First-principles data

When interstitial H (charge -1; 3.8 Å into the 4H-SiC from the interface; nearest its centre are H at 0.0 Å, Si at 1.8 Å and Si at 1.8 Å) in a stack of nitrided SiO₂ layer on (112̄0)-oriented 4H-SiC is calculated with PBEsol on HSE06 geometries (remark: atoms' shifts narrowly missed their lab check; one small model of the interface), the defect-induced Si 2p core-level binding energy shift (initial-state approximation, mean of 3 atoms at 1.8 Å from the defect centre) is -0.50 eV, the initial-state Si 2p XPS shift produced by the defect at a single atomic site 1.9 Å from its center is -0.51 eV, the average initial-state C 1s BE shift due to the defect for the 3 atoms in the lower-valued of 2 groups 2.2 Å from its center is -0.62 eV, the mean initial-state C 1s core-electron binding energy shift (ΔCEBE) induced by the defect on 3 atoms lying 2.2 Å from its centre, the higher in value of 2 classes at that radius is -0.59 eV, the defect-induced Si 2p core-level binding energy shift (initial-state approximation, mean of 2 atoms at 3.5 Å from the defect centre) is -0.48 eV and the initial-state N 1s XPS shift produced by the defect at a single atomic site 3.6 Å from its center is -0.44 eV.
We ran PBEsol on HSE06 geometries on interstitial H (charge 0; spin moment 1 μB; at the interface; nearest its centre are H at 0.0 Å, Si at 1.5 Å and O at 2.4 Å) in a stack of Si₄O₅N₂/Si(001) stack (remark: atoms' shifts narrowly missed their lab check; one small model of the interface; atoms move off their sites) and found that its initial-state Si 2p XPS shift produced by the defect at a single atomic site 3.0 Å from its center is 0.39 eV, its initial-state O 1s XPS shift produced by the defect at a single atomic site 3.0 Å from its center is 0.02 eV, its initial-state Si 2p XPS shift produced by the defect at a single atomic site 3.1 Å from its center is 0.03 eV, its defect-induced Si 2p BE shift without final-state effects (one atom 3.2 Å from the defect center, lower signed value of the 2 site types there) is -0.26 eV, its defect-induced Si 2p core-level binding energy shift (initial-state approximation, single atom at 3.2 Å from the defect centre, higher-valued of 2 groups there) is 0.11 eV and its defect-induced O 1s core-level binding energy shift (initial-state approximation, mean of 2 atoms at 3.2 Å from the defect centre) is -0.01 eV.
We ran PBEsol on HSE06 geometries on a Si dangling bond (backed by three Si, a centre of the Pb family) (charge +1; 1.5 Å into the Si from the interface; nearest its centre are Si at 0.0 Å, Si at 2.3 Å and Si at 2.3 Å) in a stack of SiO₂/Si(111) (model 2) (remark: atoms' shifts narrowly missed their lab check; one small model of the interface) and found that its defect-induced Si 2p core-level binding energy shift (initial-state approximation, mean of 4 atoms at 3.9 Å from the defect centre) is 0.38 eV, its initial-state O 1s XPS shift produced by the defect at a single atomic site 3.9 Å from its center is 0.33 eV, its initial-state Si 2p XPS shift produced by the defect at a single atomic site 4.0 Å from its center is 0.37 eV, its initial-state O 1s XPS shift produced by the defect at a single atomic site 4.0 Å from its center is 0.32 eV and its defect-induced Si 2p core-level binding energy shift (initial-state approximation, mean of 2 atoms at 4.1 Å from the defect centre) is 0.33 eV.
When an O vacancy (charge +2; 0.4 Å into the orthorhombic Hf0.5Zr0.5O2 from the interface; nearest its centre are O at 2.2 Å, O at 2.3 Å and O at 2.3 Å) in a stack of interface model of orthorhombic Hf₀.₅Zr₀.₅O₂(100) on a-SiO₂ is calculated with PBEsol on HSE06 geometries (remark: atoms' shifts narrowly missed their lab check; one small model of the interface; the alloy is an ordered stand-in), the initial-state Si 2p XPS shift produced by the defect at a single atomic site 2.6 Å from its center is 0.64 eV, the initial-state O 1s XPS shift produced by the defect at a single atomic site 2.7 Å from its center is 0.67 eV, the initial-state O 1s XPS shift produced by the defect at a single atomic site 2.9 Å from its center is 0.49 eV, the initial-state O 1s XPS shift produced by the defect at a single atomic site 3.1 Å from its center is 0.40 eV, the defect-induced O 1s BE shift without final-state effects (one atom 3.2 Å from the defect center, lower signed value of the 2 site types there) is 0.41 eV and the defect-induced O 1s core-level binding energy shift (initial-state approximation, single atom at 3.2 Å from the defect centre, higher-valued of 2 groups there) is 0.64 eV.
We ran PBEsol on HSE06 geometries on a Si dangling bond (backed by three Si) (charge -1; 0.5 Å into the Si0.75Ge0.25 from the interface; nearest its centre are Si at 0.0 Å, Si at 2.4 Å and Si at 2.4 Å) in a stack of SiO₂/Si₀.₇₅Ge₀.₂₅(001) stack with the Si₀.₇₅Ge₀.₂₅ coherently strained to silicon (remark: atoms' shifts narrowly missed their lab check; one small model of the interface; the alloy is an ordered stand-in) and found that its average initial-state Si 2p BE shift due to the defect for the 2 atoms in the lower-valued of 2 groups 3.7 Å from its center is -0.38 eV, its defect-induced Si 2p core-level binding energy shift (initial-state approximation, single atom at 3.7 Å from the defect centre, higher-valued of 2 groups there) is -0.26 eV, its initial-state O 1s XPS shift produced by the defect at a single atomic site 3.9 Å from its center is -0.29 eV, its initial-state Si 2p XPS shift produced by the defect at a single atomic site 3.9 Å from its center is -0.35 eV, its defect-induced Si 2p core-level binding energy shift (initial-state approximation, mean of 3 atoms at 4.0 Å from the defect centre) is -0.36 eV and its initial-state O 1s XPS shift produced by the defect at a single atomic site 4.0 Å from its center is -0.26 eV.
We ran PBEsol on HSE06 geometries on an O vacancy (charge 0; 0.6 Å into the amorphous SiO2 from the interface; nearest its centre are Si at 1.3 Å, Hf at 1.9 Å and O at 2.1 Å) in a stack of HfO₂ (monoclinic, (001) orientation) on SiO₂ (amorphous) (remark: atoms' shifts narrowly missed their lab check; one small model of the interface) and found that its initial-state Si 2p XPS shift produced by the defect at a single atomic site 3.8 Å from its center is 0.13 eV, its defect-induced O 1s BE shift without final-state effects (one atom 3.9 Å from the defect center, lower signed value of the 2 site types there) is 0.05 eV, its defect-induced O 1s core-level binding energy shift (initial-state approximation, single atom at 3.9 Å from the defect centre, higher-valued of 2 groups there) is 0.11 eV and its initial-state O 1s XPS shift produced by the defect at a single atomic site 4.0 Å from its center is 0.00 eV.